Computed values

In2La5Ge2 (No. 64) / r²SCAN / calculated VBM–CBM gap 0.0 eV
NbMg30CaO32 (No. 123) / r²SCAN / cell volume per atom 10 Å3/atom
NpAg3Se4 (No. 12) / r²SCAN / average Ag Bader charge 0.41 e / average Np Bader charge 1.88 e / average Se Bader charge -0.78 e
MnCa2Br6 (No. 12) / r²SCAN+U+rVV10 / nearest-neighbour Mn–Br distance 2.70 Å / nearest-neighbour Ca–Br distance 2.87 Å
AlPt3Hf (No. 12) / r²SCAN / partial DOS of Hf 5d states at EF per eV and Hf atom 0.40 / partial DOS of Pt 5d states at EF per eV and Pt atom 0.17 / partial DOS of Al 3p states at EF per eV and Al atom 0.22
In2GeTe6 (C2/c) / r²SCAN with spin–orbit coupling / spin splitting ΔEVB 0.00 meV / valence-band linear Rashba/Dresselhaus spin-splitting coefficient 0.00 eV Å / conduction-band spin splitting 0.00 meV / spin-splitting parameter α of the conduction band 0.00 eV Å
Bi2AuY (No. 139) / r²SCAN+rVV10 / reflectivity (450 nm) 65 % / reflectivity (550 nm) 67 % / reflectivity (633 nm) 66 % / reflectivity (650 nm) 66 %
AlCuSrBa (No. 160) / r²SCAN+rVV10 / Ba 5p orbital occupancy per atom 6.0 / mean energy of the filled barium 5p states measured from the Fermi level -14.15 eV / Cu 3d orbital occupancy per atom 9.8 / mean energy of the filled copper 3d states measured from the Fermi level -3.03 eV / Al 3p orbital occupancy per atom 3.1 / mean energy of the filled aluminum 3p states measured from the Fermi level -1.53 eV
Ag2BiAsTe4 (P2/m) / r²SCAN+rVV10 / Ag 4d orbital occupancy per atom 9.9 / mean energy of the filled silver 4d states measured from the Fermi level -4.31 eV / Bi 6s orbital occupancy per atom 2.0 / mean energy of the filled bismuth 6s states measured from the Fermi level -10.96 eV / Bi 6p orbital occupancy per atom 2.6 / mean energy of the filled bismuth 6p states measured from the Fermi level -3.97 eV
Bi2InPd7As2 (No. 12) / r²SCAN / energy width ΔE of the hyperbolic window 0.00 eV / average imaginary part of the interband relative permittivity (800–2500 nm) 51
YScPd2 (P4/mmm) / r²SCAN / shear modulus G 36.9 GPa / Young modulus 99.4 GPa / Poisson's ratio ν 0.35 / density 7.34 g/cm3 / modulus of hydrostatic compression 107 GPa / universal anisotropy index A^U 0.03
SnSc4O (No. 15) / r²SCAN / ε2 at 0.5 eV excluding the intraband (Drude) term 72 / ε2 at 0.75 eV excluding the intraband (Drude) term 38 / ε2 at 1 eV excluding the intraband (Drude) term 31 / ε2 at 1.25 eV excluding the intraband (Drude) term 24 / ε2 at 1.5 eV excluding the intraband (Drude) term 18 / ε2 at 2 eV excluding the intraband (Drude) term 14